First-principles data

Task: estimate the r2SCAN+rVV10 result for TiPb2O5 (space group No. 62).
Answer: E_form -1.9 eV per atom

Q: What does r2SCAN give for MnBiSiO5 (space group No. 15)?
A: The E_form is -2.2 eV per atom.

Q: What does r2SCAN+rVV10 give for Cr2ScAs3 (space group No. 160)?
A: The mass per unit volume is 5.82 g/cm3, the cohesive energy is 4.26 eV per atom and the DOS at E_F is 0.19 per eV per atom.

Q: What does r2SCAN give for SnC2 (space group P-3m1) (no spin)?
A: The volume is 21 Å³/atom.

Task: estimate the r2SCAN result for ReWC2 (space group No. 44).
Answer: mass per unit volume 16.09 g/cm3, energy relative to competing phases 87 meV/atom, cohesive energy 7.72 eV per atom and DOS at E_F 0.26 per eV per atom

Task: estimate the r2SCAN result for MoCu2O3 (space group No. 11).
Answer: volume 13 Å³/atom

Task: estimate the r2SCAN+rVV10 result for Ir2Pd2S5 (space group No. 7).
Answer: mass per unit volume 8.30 g/cm3, energy relative to competing phases 62 meV/atom, cohesive energy 4.82 eV per atom and DOS at E_F 0.12 per eV per atom

Task: estimate the r2SCAN+U result for Li5Fe3Ti2O10 (space group P1).
Answer: volume 9 Å³/atom